| Compound | Space group | Case | Method | Remark | Result | expt. |
|---|---|---|---|---|---|---|
| Zr$_{5}$TaGe$_{4}$ | P4/m, #83 | - | LAK | - | density of states within about 0.4 eV of the Fermi level 0.580 states/eV per atom | - |
| Nb$_{3}$V$_{8}$Al | P3m1, #156 | Ta-for-vanadium substitution (site 2 of 4), substituted fraction x = 1/24 | GGA-PBEsol | - | density of states within about 0.4 eV of the Fermi level 1.099 states/eV per atom | - |
| Hf2Cr3Si | P63/mmc | - | r²SCAN | - | density of states within about 0.4 eV of the Fermi level 0.867 states/eV per atom | - |
| PtSbTe | P2$_{1}$3, #198 | Cu-for-Pt substitution, substituted fraction x = 1/8 | HSE | - | density of states within about 0.4 eV of the Fermi level 0.319 states/eV per atom | - |
| Y$_{3}$SeS$_{2}$ | P-3m1, #164 | Hf-for-Y substitution (next to 6 S), substituted fraction x = 1/12 | OFR2 | - | density of states within about 0.4 eV of the Fermi level 0.500 states/eV per atom | - |
| MgSc4PtCu2 | R-3m | neutral Sc vacancy (8-fold site), 32-atom cell | optB88-vdW | - | density of states within about 0.4 eV of the Fermi level 0.838 states/eV per atom | - |
| SnGe7 | Pm | neutral Sn vacancy (site 1 of 2), 32-atom cell | r²SCAN | - | density of states within about 0.4 eV of the Fermi level 0.149 states/eV per atom | - |
| RhCu3Al6 | P3m1 | Ga substituting for Al (site 1 of 6), 1 in 18 | HISS | - | density of states within about 0.4 eV of the Fermi level 0.147 states/eV per atom | - |
| La$_{2}$Pt$_{3}$PdSn$_{2}$ | P3m1, #156 | neutral missing Pd atom, 32 atoms/cell | r²SCAN | - | density of states within about 0.4 eV of the Fermi level 0.582 states/eV per atom | - |
| TaWSSe$_{3}$ | P-3m1, #164 | neutral W-on-Ta antisite defect, 36 atoms/cell | r2SCAN+rVV10 | - | density of states within about 0.4 eV of the Fermi level 0.310 states/eV per atom | - |
| Sr$_{3}$Cr$_{2}$O$_{8}$ | C2, #5 | neutral missing Sr atom (10-fold site), 26 atoms/cell | GGA-PBEsol | - | density of states within about 0.4 eV of the Fermi level 0.452 states/eV per atom; spin polarisation near the Fermi level 54.35 %; net spin moment of the cell 1.998 μB; largest spin moment on one atom 0.744 μB | - |
| Pt$_{6}$Pd$_{2}$Cu | P-6m2, #187 | Ga-for-Pt substitution (next to 3 Cu and 9 Pt), Ga doping level: 16.7% | r2SCAN+SOC | - | density of states within about 0.4 eV of the Fermi level 0.975 states/eV per atom | - |
| SrPt$_{2}$In$_{2}$ | P-1, #2 | Al-for-In substitution (4-fold site), substituted fraction x = 1/12 | r²SCAN | - | density of states within about 0.4 eV of the Fermi level 0.452 states/eV per atom | - |
| PtSnTa2Se8 | P3m1 | neutral Se vacancy (site 7 of 8), 36-atom cell | r²SCAN | - | density of states within about 0.4 eV of the Fermi level 0.294 states/eV per atom | - |
| Mo4Cr5 | I4/mmm | - | HSEsol | - | density of states within about 0.4 eV of the Fermi level 0.485 states/eV per atom | - |
| Co$_{2}$AlSi$_{2}$ | P-3m1, #164 | Sb-for-Si substitution, substituted fraction x = 1/18 | r²SCAN | - | density of states within about 0.4 eV of the Fermi level 0.301 states/eV per atom | - |
| HfFe$_{5}$B$_{2}$ | Immm, #71 | Cl-for-B substitution, Cl doping level: 12.5% | r2SCAN+rVV10 | - | density of states within about 0.4 eV of the Fermi level 0.451 states/eV per atom; spin polarisation near the Fermi level -8.80 %; net spin moment of the cell 45.51 μB; largest spin moment on one atom 2.621 μB | - |
| Mg$_{3}$Y$_{3}$IrAgCu | P3, #143 | - | r2SCAN+SOC | - | density of states within about 0.4 eV of the Fermi level 0.709 states/eV per atom | - |
| CrHfCN | P4/mmm, #123 | - | r²SCAN | - | density of states within about 0.4 eV of the Fermi level 0.144 states/eV per atom; largest spin moment on one atom 2.637 μB | - |
| AgCu$_{6}$ | R-3, #148 | Zn-for-Ag substitution, substituted fraction x = 1/4 | GGA-PBEsol | - | density of states within about 0.4 eV of the Fermi level 0.297 states/eV per atom | - |
| Sc$_{4}$Rh$_{2}$CuZn | R-3m, #166 | neutral missing Zn atom, 32 atoms/cell | r²SCAN | - | density of states within about 0.4 eV of the Fermi level 0.629 states/eV per atom | - |
| Sr$_{2}$MgPd$_{3}$Ge$_{4}$ | P-4m2, #115 | neutral missing Ge atom (site 1 of 3), 30 atoms/cell | optB88-vdW | - | density of states within about 0.4 eV of the Fermi level 0.497 states/eV per atom | - |
| C11b Cr$_{2}$Al | - | Ca-for-Cr substitution, substituted fraction x = 1/18 | HSEsol | - | density of states within about 0.4 eV of the Fermi level 0.432 states/eV per atom | - |
| La$_{8}$As$_{3}$Se$_{5}$ | R-3m, #166 | Br-for-Se substitution (site 1 of 3), substituted fraction x = 1/10 | GGA-PBEsol | - | density of states within about 0.4 eV of the Fermi level 0.498 states/eV per atom | - |
| Pd9CuBi2 | P4/mmm | Sb substituting for Bi, 1 in 4 | GGA-PBEsol | - | density of states within about 0.4 eV of the Fermi level 0.677 states/eV per atom | - |
| Ba$_{2}$IrO$_{4}$ | I4/mmm, #139 | - | vdW-DF2 | - | density of states within about 0.4 eV of the Fermi level 0.482 states/eV per atom | - |
| CrMoB$_{2}$ | Amm2, #38 | - | LAK | - | density of states within about 0.4 eV of the Fermi level 0.505 states/eV per atom | - |
| ScCoP | Pnma, #62 | neutral H interstitial, 24 atoms/cell | LDA | - | density of states within about 0.4 eV of the Fermi level 0.659 states/eV per atom | - |
| CuCr$_{2}$Te$_{4}$ | I4$_{1}$/amd, #141 | - | LDA | - | density of states within about 0.4 eV of the Fermi level 0.321 states/eV per atom; spin polarisation near the Fermi level 43.40 %; largest spin moment on one atom 3.140 μB | CuCr2Te4 (spinel, Fd-3m): ordered moment = 3.1118 μB (for Cr, 4.2 K, B site) |
| SrMoNiP$_{2}$ | I-4m2, #119 | neutral C interstitial, 25 atoms/cell | r²SCAN | - | density of states within about 0.4 eV of the Fermi level 0.433 states/eV per atom | - |
| MgV2O4 | I41/amd | Pt substituting for V, 1 in 8 | GGA-PBEsol | doubtful: the cell isn't fully relaxed | density of states within about 0.4 eV of the Fermi level 0.583 states/eV per atom; spin polarisation near the Fermi level -3.64 %; net spin moment of the cell 1.441 μB; largest spin moment on one atom 1.552 μB | - |
| CaRh$_{6}$As$_{4}$ | P-6m2, #187 | neutral H interstitial, 33 atoms/cell | rev-vdW-DF2 | - | density of states within about 0.4 eV of the Fermi level 0.476 states/eV per atom | - |